First-principles data

Calculations on a N–vacancy defect pair (NO–VO) in rutile SnO2 (in the q = +1 charge state) with r²SCAN (remark: such values missed their lab check) yield an average change in oxygen 1s binding energy from its perfect-crystal value for 4 atoms 2.6 Å from the defect center (initial-state approximation) of 0.32 eV, an average change in oxygen 1s binding energy from its perfect-crystal value for 4 atoms 3.8 Å from the defect center (initial-state approximation) of 0.72 eV, an average change in oxygen 1s binding energy from its perfect-crystal value for 3 atoms 4.0 Å from the defect center (initial-state approximation) of 0.23 eV and an O 1s initial-state CLS (binding-energy scale, perfect-crystal reference) of one atom at a distance of 5.5 Å from the defect centre of 0.60 eV. With r²SCAN, we obtain for interstitial Ta in monoclinic HfO2 (P21/c) (charge +1) (remark: such values missed their lab check) an O 1s initial-state CLS (binding-energy scale, perfect-crystal reference) of one atom at a distance of 2.4 Å from the defect centre of 0.69 eV and an O 1s initial-state CLS (binding-energy scale, perfect-crystal reference) of one atom at a distance of 3.2 Å from the defect centre of 0.10 eV. Calculations on a Hf-on-Si substitution (HfSi) in alpha-quartz SiO2 (P3221, No. 154) (in the q = 0 charge state) with r²SCAN (remark: such values missed their lab check) yield an average change in oxygen 1s binding energy from its perfect-crystal value for 4 atoms 1.9 Å from the defect center (initial-state approximation) of -0.37 eV, an O 1s initial-state CLS (binding-energy scale, perfect-crystal reference) of one atom at a distance of 3.4 Å from the defect centre of 0.17 eV, an O 1s binding energy shift from the defect-free crystal in the initial-state approximation, for one atom 3.5 Å from the defect centre (lower value of 2 site types at this distance) of 0.08 eV, an O 1s BE(defective) − BE(pristine), initial state only, single atom, higher-valued of 2 kinds of site at 3.5 Å from the defect centre of 0.16 eV, an initial-state O 1s core-level binding energy shift relative to the pristine crystal, averaged over 2 atoms at 3.6 Å from the defect center (lower value of 2 inequivalent site types at that distance) of -0.01 eV and an O 1s BE(defective) − BE(pristine), initial state only, single atom, higher-valued of 2 kinds of site at 3.6 Å from the defect centre of 0.06 eV. With r²SCAN, we obtain for a vacancy of Hf in HfSiO4 (I41/amd) (charge 0) (remark: such values missed their lab check) an average change in oxygen 1s binding energy from its perfect-crystal value for 2 atoms 1.9 Å from the defect center (initial-state approximation) of 2.02 eV, an average change in oxygen 1s binding energy from its perfect-crystal value for 2 atoms 2.2 Å from the defect center (initial-state approximation) of -1.32 eV, an average change in oxygen 1s binding energy from its perfect-crystal value for 2 atoms 2.3 Å from the defect center (initial-state approximation) of 2.47 eV, an average change in oxygen 1s binding energy from its perfect-crystal value for 2 atoms 2.5 Å from the defect center (initial-state approximation) of -0.71 eV, an average change in silicon 2p binding energy from its perfect-crystal value for 2 atoms 3.0 Å from the defect center (initial-state approximation) of 0.17 eV and an average change in silicon 2p binding energy from its perfect-crystal value for 2 atoms 3.5 Å from the defect center (initial-state approximation) of 0.22 eV. Calculations on an As-on-O substitution (AsO) in monoclinic ZrO2 (net charge +1, at the O lattice position having 3 Zr atoms 2.05 to 2.16 Å away) with r²SCAN (remark: such values missed their lab check) yield an O 1s initial-state CLS (binding-energy scale, perfect-crystal reference) of one atom at a distance of 2.2 Å from the defect centre of 1.31 eV, an O 1s BE shift vs. the defect-free crystal in the initial-state approximation (single atom 2.7 Å from the defect centre, 3rd highest in value of 3 environments at this distance) of 0.15 eV, an initial-state O 1s core-level binding energy shift relative to the pristine crystal for an atom 2.7 Å from the defect center (2nd highest value among 3 inequivalent site types at that distance) of 0.36 eV, an initial-state O 1s ΔBE referenced to the defect-free host (1 atom, distance to defect center 2.7 Å, algebraic maximum over 3 nonequivalent sites at that distance) of 0.43 eV, an O 1s initial-state CLS (binding-energy scale, perfect-crystal reference) of one atom at a distance of 2.8 Å from the defect centre of 0.33 eV and an O 1s binding energy shift from the defect-free crystal in the initial-state approximation, for one atom 2.9 Å from the defect centre (lower value of 2 site types at this distance) of -0.08 eV. Calculations on a Mg–Si defect pair (MgZn–SiGa) in InGaZnO4 (P2/m, No. 10) (host with row-type Ga–Zn order, defect in charge state q = +1) with r²SCAN (remark: such values missed their lab check) yield an O 1s initial-state CLS (binding-energy scale, perfect-crystal reference) of one atom at a distance of 3.0 Å from the defect centre of -0.13 eV, an O 1s initial-state CLS (binding-energy scale, perfect-crystal reference) of one atom at a distance of 3.1 Å from the defect centre of 0.70 eV, an O 1s initial-state CLS (binding-energy scale, perfect-crystal reference) of one atom at a distance of 3.5 Å from the defect centre of -0.02 eV and an average change in oxygen 1s binding energy from its perfect-crystal value for 2 atoms 3.6 Å from the defect center (initial-state approximation) of 0.52 eV. Calculations on a F–Ge defect pair (FO–GeAl) in sapphire (Al2O3) (in the q = 0 charge state) with r²SCAN (remark: such values missed their lab check) yield an O 1s initial-state CLS (binding-energy scale, perfect-crystal reference) of one atom at a distance of 3.0 Å from the defect centre of 0.13 eV, an O 1s initial-state CLS (binding-energy scale, perfect-crystal reference) of one atom at a distance of 3.1 Å from the defect centre of 0.24 eV, an O 1s initial-state CLS (binding-energy scale, perfect-crystal reference) of one atom at a distance of 3.2 Å from the defect centre of -0.14 eV, an O 1s initial-state CLS (binding-energy scale, perfect-crystal reference) of one atom at a distance of 3.3 Å from the defect centre of 0.02 eV, an O 1s initial-state CLS (binding-energy scale, perfect-crystal reference) of one atom at a distance of 3.4 Å from the defect centre of 0.03 eV and an O 1s initial-state CLS (binding-energy scale, perfect-crystal reference) of one atom at a distance of 4.2 Å from the defect centre of 0.25 eV. With r²SCAN, we obtain for a B–vacancy defect pair (BSi–VN) in sinoite (Si2N2O) (in the q = 0 charge state) (remark: such values missed their lab check) an O 1s initial-state CLS (binding-energy scale, perfect-crystal reference) of one atom at a distance of 1.8 Å from the defect centre of 0.31 eV, a N 1s initial-state CLS (binding-energy scale, perfect-crystal reference) of one atom at a distance of 1.9 Å from the defect centre of 0.33 eV, a N 1s initial-state CLS (binding-energy scale, perfect-crystal reference) of one atom at a distance of 2.0 Å from the defect centre of -0.04 eV, a Si 2p initial-state CLS (binding-energy scale, perfect-crystal reference) of one atom at a distance of 2.4 Å from the defect centre of 0.09 eV, a Si 2p initial-state CLS (binding-energy scale, perfect-crystal reference) of one atom at a distance of 2.5 Å from the defect centre of 0.10 eV and a Si 2p initial-state CLS (binding-energy scale, perfect-crystal reference) of one atom at a distance of 2.8 Å from the defect centre of 0.13 eV. With r²SCAN, we obtain for interstitial H next to interstitial H in wurtzite BeO (P63mc) (charge 0) (remark: such values missed their lab check) an initial-state O 1s core-level binding energy shift relative to the pristine crystal, averaged over 3 atoms at 2.0 Å from the defect center (lower value of 2 inequivalent site types at that distance) of -0.16 eV and a mean O 1s BE shift vs. defect-free bulk in the initial-state approximation (3 atoms 2.0 Å from the defect centre, higher-valued of 2 groups at this distance) of 0.04 eV. Calculations on interstitial O in beta-Ga2O3 (C2/m) (charge -2) with r²SCAN (remark: such values missed their lab check) yield an O 1s initial-state CLS (binding-energy scale, perfect-crystal reference) of one atom at a distance of 0.0 Å from the defect centre of -2.08 eV, an initial-state O 1s core-level binding energy shift relative to the pristine crystal, averaged over 2 atoms at 2.4 Å from the defect center (lower value of 2 inequivalent site types at that distance) of -1.36 eV, an O 1s BE(defective) − BE(pristine), initial state only, single atom, higher-valued of 2 kinds of site at 2.4 Å from the defect centre of -0.93 eV, an O 1s binding energy shift from the defect-free crystal in the initial-state approximation, for one atom 2.7 Å from the defect centre (lower value of 2 site types at this distance) of -1.06 eV, an O 1s BE(defective) − BE(pristine), initial state only, single atom, higher-valued of 2 kinds of site at 2.7 Å from the defect centre of -0.68 eV and an average change in oxygen 1s binding energy from its perfect-crystal value for 2 atoms 2.8 Å from the defect center (initial-state approximation) of -0.64 eV. With r²SCAN, we obtain for a vacancy of O next to a vacancy of O in wurtzite ZnO (P63mc) (charge +2) (remark: such values missed their lab check) an O 1s BE(defective) − BE(pristine), initial state only, single atom, higher-valued of 2 kinds of site at 4.2 Å from the defect centre of 0.73 eV. With r²SCAN, we obtain for a Sc-on-Hf substitution (ScHf) in ordered Hf0.5Zr0.5O2 (Pc, No. 7) (polar o-phase, (001) planes stacked Hf/Zr/Hf/Zr, q = -1) (remark: such values missed their lab check) an average change in oxygen 1s binding energy from its perfect-crystal value for 2 atoms 2.1 Å from the defect center (initial-state approximation) of -0.37 eV, an O 1s binding energy shift from the defect-free crystal in the initial-state approximation, for one atom 2.2 Å from the defect centre (lower value of 2 site types at this distance) of -0.39 eV, a mean O 1s BE shift vs. defect-free bulk in the initial-state approximation (2 atoms 2.2 Å from the defect centre, higher-valued of 2 groups at this distance) of -0.31 eV, an average change in oxygen 1s binding energy from its perfect-crystal value for 2 atoms 2.3 Å from the defect center (initial-state approximation) of -0.31 eV, an O 1s initial-state CLS (binding-energy scale, perfect-crystal reference) of one atom at a distance of 3.3 Å from the defect centre of -0.14 eV and an O 1s initial-state CLS (binding-energy scale, perfect-crystal reference) of one atom at a distance of 3.5 Å from the defect centre of -0.15 eV. Calculations on a Cl-on-O substitution (ClO) in bixbyite In2O3 (in the q = +1 charge state) with r²SCAN (remark: such values missed their lab check) yield an O 1s initial-state CLS (binding-energy scale, perfect-crystal reference) of one atom at a distance of 3.3 Å from the defect centre of 0.46 eV, an O 1s initial-state CLS (binding-energy scale, perfect-crystal reference) of one atom at a distance of 3.4 Å from the defect centre of 0.34 eV, an average change in oxygen 1s binding energy from its perfect-crystal value for 2 atoms 3.6 Å from the defect center (initial-state approximation) of 0.41 eV, an O 1s initial-state CLS (binding-energy scale, perfect-crystal reference) of one atom at a distance of 4.3 Å from the defect centre of 0.57 eV and an O 1s initial-state CLS (binding-energy scale, perfect-crystal reference) of one atom at a distance of 4.5 Å from the defect centre of 0.52 eV.